Computed values

Q: What does r²SCAN give for SiC (F-43m) (in compression along [111], other stresses relaxed)?
A: The d(Si–C) of the most stretched bond at compressive strain εc = 22% is 1.875 angstrom, the d(Si–C) of the most stretched bond at compressive strain εc = 24% is 1.885 angstrom, the d(Si–C) of the most stretched bond at compressive strain εc = 26% is 1.898 angstrom and the d(Si–C) of the most stretched bond at compressive strain εc = 28% is 1.930 angstrom.